Simulation summary

* NbPS (space group Immm), r2SCAN structure, axes a < b < c: HSE06 Fermi velocity averaged over the Fermi surface 4.43 ×10⁵ m/s
* wurtzite Al0.75Sc0.25N with Mg on 8.33% of the cation sites and Si on 8.33% of the cation sites, stress-free, one quasi-random Al28Sc12Si4Mg4N48 cell: r2SCAN+rVV10 (remark: this method missed its lab check) ε_∞,⊥ 4.81, ε_∞,∥ 5.05
* In2O3 in the amorphous state, O atom (bonded to 3 In at 2.11 to 2.18 Å), quenched structure 1, no defects: r2SCAN with semicore states (remark: such values missed their lab check; a learned potential made the glass) nuclear quadrupole coupling constant C_Q of ¹⁷O 4.49 MHz
* Li/Hf co-substituted wurtzite AlN with cation-site fractions of 12.5% Li and 25% Hf, fully relaxed, single Al30Hf12Li6N48 SQS: r2SCAN (remark: not checked against measurements) a-axis lattice parameter 3.293 Å, c-axis length 4.910 Å
* clean InP(110), reaction Mg(C5H5)2(g) → MgC5H5* + C5H5* (dissociative adsorption; MgC5H5 goes to the P atom and C5H5 to the In atom) at two bonded surface atoms (bare In and bare P), 1.47 nm² cell: r2SCAN+rVV10 zero-point vibrational contribution to ΔE_ads in the pre-reaction state 0.00 eV, ΔE_ZPE of the product state, referenced to the separated reactants -0.02 eV
* gaseous MnBr2, name: manganese dibromide: ωB97X-D3(BJ) E_ZPE 0.046 eV
* 4H-silicon carbide, As(Si)–Vac(C) complex, at the h site of Si and the k site of C, spin moment 1 μB in charge state 0 and 0 μB in charge state -1: HISS (remark: such values missed their lab check) classical (Franck-Condon) emission energy for radiative electron capture at charge 0 0.26 eV, vertical optical ionization energy, electron to the conduction band, initial charge state -1 1.50 eV, classical (Franck-Condon) emission energy for radiative hole capture at charge -1 2.18 eV, vertical photoionization energy for hole emission from charge state 0 3.42 eV
* the reaction HF* + O* → OH* + F* on Rh(211): rev-vdW-DF2 d(F–H) at the transition state for the bond being cleaved 1.05 Å, forming H-O bond distance at the TS 1.39 Å, absolute value of the transition-state imaginary frequency, frozen slab 68 cm⁻¹, Bader charge on the adsorbate in the transition state (net) -0.88 e, zero-point energy correction to the forward activation energy -0.01 eV
* hydroxylated m-ZrO2(-111) slab carrying 4.5 bridging OH per nm², reaction O-H* + Ru(tmm)(CO)3 → O-Ru(CO)3(tmm·H)* (Ru(tmm)(CO)3 = tricarbonyl(trimethylenemethane)ruthenium) at a full inhibitor layer of butylphosphonic acid (bound by BuPO3H2 + OH* → PC4H10O3* + H2O; 4.5 per nm²), less one molecule per cell,, lateral cell area 1.33 nm², under 10 Pa of gas: transition-state theory on optB88-vdW//r2SCAN+rVV10 (remark: not checked against measurements; a higher saddle may lie on the way; from a constrained structure, not a true saddle; the product can fall back, so it assumes a further step that takes 1 s; the reference layer relaxed to a lower form; the true top may be higher; with estimated vibrations) log₁₀ of the net reaction rate per surface site (s⁻¹) at 150 °C, side reactions ignored -34.0, log₁₀ of the net reaction rate per surface site (s⁻¹) at 250 °C, side reactions ignored -30.1, log₁₀ of the net reaction rate per surface site (s⁻¹) at 350 °C, side reactions ignored -27.4
* amorphous SiO2 with 4.1 OH per nm², reaction O-H* + MoO2Cl2 → O-MoO2Cl* + HCl at a full inhibitor layer of (dimethylamino)trimethylsilane (bound by SiMe3(NMe2) + H* → SiC3H9* + C2H7N; 2.8 per nm²), 1.45 nm² cell, gas at 10 Pa: transition-state theory on rev-vdW-DF2//r2SCAN+rVV10 (remark: not checked against measurements; one patch of a glass that a learned potential made; the slab has a lower form; with estimated vibrations) Arrhenius activation energy referenced to the adsorbed state at 400 °C 1.23 eV, log10 k_fwd (k_fwd in s⁻¹, adsorbed reactant) at 400 °C 2.2, log k_b (base 10, backward reaction, s⁻¹) at 400 °C 7.8, log10 of the reaction probability per surface collision at 400 °C -12.5
* Zr + Ta system (two neutral atoms in free space), lowest-energy electronic solution found, vs. two non-interacting atoms: scalar-relativistic LDA (remark: not checked against measurements; lacks spin-orbit coupling, which matters here) interaction energy ΔE_int at 1.8 Å -2.573 eV, interaction energy ΔE_int at 2 Å -5.041 eV
* periodically repeated stack of (100)-oriented TiO2 and SiO2 layers on a common anatase lattice, 1 + 1 cation planes per period, cell relaxed to zero stress, P21/m: r2SCAN+rVV10 (remark: not checked against measurements) normalized projection of the VBM onto O atoms 0.94, normalized projection of the VBM onto Ti atoms 0.06, fractional contribution of titanium to the conduction band edge 0.98
* the reaction Co(CO)4* → Co(CO)3* + CO* on Co/Si-terminated CoSi(100): harmonic transition-state theory on optB88-vdW//rev-vdW-DF2 (remark: the same calculation in rev-vdW-DF2 missed its lab check on barriers; it probably has a faster way to split; no saddle was found on the path; a reactant or product has no intact minimum) lg(k_rev/s⁻¹) at 300 °C, site-normalised, unit coverages -1.0
* gaseous ZrF, name: zirconium monofluoride: CCSD(T)//ωB97X-D3(BJ) (remark: a ground state's spin is unsure) ionization energy without geometry relaxation 6.92 eV
* β-silicon nitride, Sb(Si) center, charge 0, spin 1/2, about Cs symmetry, nucleus: Sb with 4 N at 1.99 to 2.03 Å, part of the defect and with the most spin: HSE06 (remark: this charge is never the stable one; the isotropic part lacks core polarization) ¹²¹Sb principal hyperfine coupling constant of smallest magnitude 9760 MHz, intermediate-magnitude principal value of the ¹²¹Sb hyperfine tensor 9837 MHz, largest-magnitude principal value of the ¹²¹Sb hyperfine tensor 10196 MHz
* a-InGaZnO4 (6.9 OH/nm²), surface O atom (bonded to H and Ga, and to Hf of the adsorbate; 1.0 Å below the adsorbate-free surface's top heavy atom) beside the adsorbed product of the step O-H* + Hf(NMe2)4 → O-Hf(NMe2)3* + HNMe2, adsorbed at a surface density of 0.86 × 10¹⁴ per cm²: r2SCAN on r2SCAN+rVV10 geometries (remark: one small patch, and a learned potential made the glass; the surface is metastable, as it has a lower form; the product may have lower forms) ground-state Bader charge of O -1.37 e, Bader charge on O in the core-hole state, including the charge of the hole -0.85 e
* ZnS(110) (B3 structure) with a partially dissociated H2S layer (1:1 with surface Zn, one-third present as SH + H), band of the S-H stretch of SH bonded to Zn (the lower in wavenumber of 2 such; one mode per cell), computational cell 1.2 nm² in area: PBEsol average length of the stretching bonds 1.370 Å
* OsAl (space group Pm-3m), C trapped at a vacancy of Os, C next to 2 Al and 3 Os: RPBE on rescaled r2SCAN geometries (remark: not checked against measurements) vacancy trapping energy of interstitial carbon neglecting zero-point energy (positive when trapping is favorable) 0.25 eV, zero-point-corrected vacancy binding energy E_bind of interstitial C (ZPE from r2SCAN, positive when binding is favorable) 0.25 eV
* wet-etch reaction in which aqueous H2F3⁻ breaks the Si-Si bond of silicon modeled as a SiH2(SiH3)-SiH3 cluster, associative pathway, 3 additional explicit waters, etchant concentration 1 mol/L: ωB97M-V/SMD//B3LYP-D4 (remark: this method missed its lab check) ΔG_RC relative to isolated reactants (T = 25 °C) 29.6 kJ/mol, free energy of activation from the separated reactants to the first transition state at 25 °C (Si–F bond formation with 2 hydrogen transfers) 70.9 kJ/mol, G_rel of the intermediate (adduct, 25 °C, separated reactants as reference) 64.4 kJ/mol, G(TS2) − G(separated reactants) for Si–Si breaking with 2 H transfers at 25 °C 100.3 kJ/mol, Gibbs free energy change from the separated reactants to the product complex at 25 °C -62.9 kJ/mol
* nitrogen substituting for oxygen in amorphous indium gallium zinc oxide (In:Ga:Zn = 2:1:2), fourfold O site in the pristine host with Ga at 1.90 Å and Zn at 2.05, 2.05 and 2.05 Å, E_F = E_C, ½N2 and ½O2 as references: r2SCAN (remark: a learned potential made the glass; not checked against measurements, and a related check on crystals missed; a single hole may be bound too weakly; one site in one model) E_f (q = 0) 4.41 eV
* polar orthorhombic (Pca21) Hf0.5Zr0.5O2 with La on 6.25% of the cation sites and compensating vacancies on 1.56% of the O sites, (001) film at -3% biaxial strain, one quasi-random Hf15Zr15La2O63 cell, uniform polarization reversal through the tetragonal structure: r2SCAN (remark: not checked against measurements; the tetragonal structure is distorted) energy barrier for polarization reversal 66.5 meV per formula unit, ΔE(reversed − initial), same dopant site occupancy 51.5 meV per formula unit, P_sp (half the switching charge along c) 54.1 μC/cm²
* the reaction BN* → B* + N* on Si-terminated CoSi2(111): rev-vdW-DF2 (remark: the saddle has no imaginary mode on a rigid slab) d(B–N) at the transition state for the bond being cleaved 2.68 Å, Bader charge on the adsorbate in the transition state (net) -2.79 e, zero-point energy correction to the forward activation energy -0.05 eV
* MgF2(110), reaction Mg* + F* + Hhfac(g) → Mg(hfac)* + HF(g) at a top Mg atom (originally bonded to 5 F), periodic surface cell, 1.58 nm² in area: RPBE//r2SCAN+rVV10 (remark: not checked against measurements) reaction energy of ligand uptake 0.62 eV
* amorphous HfO2 with 6.7 OH per nm², reaction O-H* + HfCp2Cl2 → O-Hf(C5H5)2Cl* + HCl (HfCp2Cl2 = dichlorobis(cyclopentadienyl)hafnium) at a full inhibitor layer of butanethiol (bound by BuSH + OH* → C4H9S* + H2O; 3.3 per nm²), less one molecule per cell,, 1.19 nm² cell, gas at 10 Pa: transition-state theory on rev-vdW-DF2//r2SCAN+rVV10 (remark: not checked against measurements; from a constrained structure, not a true saddle; one patch of a glass that a learned potential made; with estimated vibrations) log₁₀ of the net reaction rate per surface site (s⁻¹) at 150 °C, side reactions ignored 2.9, log₁₀ of the net reaction rate per surface site (s⁻¹) at 250 °C, side reactions ignored 2.6, log₁₀ of the net reaction rate per surface site (s⁻¹) at 350 °C, side reactions ignored 2.4
* orthorhombic tantalum(V) nitride, Mo(i) center: r2SCAN minimum Mo–N interatomic distance in charge state +6 1.95 Å, minimum Mo–N interatomic distance in charge state +5 2.12 Å, minimum Mo–N interatomic distance in charge state +4 2.16 Å, minimum Mo–N interatomic distance in charge state +2 2.19 Å, minimum Mo–N interatomic distance in charge state 0 2.13 Å
* Ru(0001) (bare) versus SiOCH, represented by methylated amorphous SiO2 with 2.8 Si–CH3 and 1.4 OH per nm², initial uptake of tricarbonyl(trimethylenemethane)ruthenium after the inhibitor acetic acid (100 Pa; a full layer wherever it stays), partial pressure of the precursor: 10 Pa: transition-state theory on optB88-vdW//r2SCAN+rVV10 (no better than guessing on published processes) (remark: r2SCAN+rVV10 missed its lab check on sticking probabilities; first steps on ideal surfaces, not a film's selectivity; one patch of a glass that a learned potential made; the slab may have a lower form; this approach missed its lab check on selectivity; uptake on Ru(0001) is rough; uptake on SiOCH may be too high) log10(R_Ru(0001)/R_SiOCH) for uptake at 150 °C -9.4, log10(R_Ru(0001)/R_SiOCH) for uptake at 250 °C -7.7, log10(R_Ru(0001)/R_SiOCH) for uptake at 350 °C -6.6
* a-In–Ga–Zn–O with cation ratio In:Ga:Zn = 1:3:6, O atom (bonded to 2 Ga and 1 Zn; 3.18 Å from the defect) at interstitial H (charge -1; as a hydroxyl; nearest metals Ga at 2.4 Å, Zn at 2.6 Å, In at 2.7 Å, In at 2.7 Å and Zn at 3.0 Å): HSE06 on r2SCAN geometries (remark: such values missed their lab check; a learned potential made the glass; metals trap two of the electrons, and in HSE06 such forms are almost never as stable as charge +1) nuclear quadrupole coupling constant C_Q of ¹⁷O 5.04 MHz
* one K atom on free-standing monolayer InSe with one Se vacancy in the upper face: rev-vdW-DF2 on r2SCAN+rVV10 geometries (remark: the same calculation in r2SCAN+rVV10 missed its lab check) adsorption energy at the most stable site, relative to the isolated atom (positive = bound) 2.23 eV, transition-state energy relative to the isolated atom, for passage through the sheet 0.87 eV, energy of the lowest-energy site referenced to the adatom on the pristine sheet -0.51 eV, transition-state energy for passing through the sheet, relative to an adatom on the pristine sheet 2.59 eV
* gas-phase dissociative electron attachment e⁻ + Ru(C6H6)(chd) → Ru(chd)⁻ + C6H6, chd: 1,3-cyclohexadiene: PBE0-D3(BJ)//ωB97X-D3(BJ) (remark: not checked against measurements) thermodynamic energy threshold E_thr at 0 K 2.63 eV
* B-niobium pentoxide (space group C2/c, no. 15), Na(i) center, growth conditions chosen to minimise the dopant's formation energy, Na chemical potential -2.23 eV referenced to the element: r2SCAN with HSE06 band edges (remark: a lower state may be missing; not checked against measurements) E_form at the VBM (q = +1) -2.17 eV, E_form at the VBM (q = 0) 1.68 eV, formation energy ΔE_f with the Fermi level at the center of the bandgap -0.13 eV
* surface dissociation step CH3CH2CH2CH* + * → CH3CH2CH2C* + H* on Ni/Si-terminated NiSi(111): r2SCAN+rVV10//rev-vdW-DF2 (remark: the same calculation in rev-vdW-DF2 missed its lab check) forward barrier E_a,fwd, referenced to the adsorbed reactant 1.19 eV
* Si0.5Ge0.5(100) 2×1 with a single F bonded to each dimer atom, etch step (*Ge)2SiF2 + HF(g) → (*Ge)SiF3 + *GeH (HF breaking the Si-Ge back bond; once the site has reacted with 1 F2), four-coordinate silicon site, initial bond distances 1.58 and 1.59 Å to fluorine, 2.37 and 2.37 Å to germanium, 1.22 nm² cell: HSE06-D3(BJ)//r2SCAN+rVV10 (remark: not checked against measurements; one random arrangement of the alloy) adsorption energy E_ads prior to reaction, with negative values for exothermic adsorption -0.42 eV, product energy with respect to the separated reactants -0.87 eV